Computed values

formula; space group; functional; remark; magnetic moment per atom [μB per atom]
MoTa₂; I4/mmm, no. 139; r²SCAN+rVV10; -; 0.00
BiAlMg₁₄; P6̄m2, no. 187; r2SCAN; -; 0.00
CuSe₃Br; Pmna, no. 53; r²SCAN+rVV10; -; 0.00
L12 Ir₃U; -; r2SCAN; the magnetic order is undecided; 0.13